zinc-blende GaAs, Br on As's site, charge +2
functional: HSE06
bromine–gallium distance for the 4 closest gallium neighbors: 2.77 Å
force constant k of the Br–Ga stretch (4 nearest Ga atoms): 0.1 eV/Å²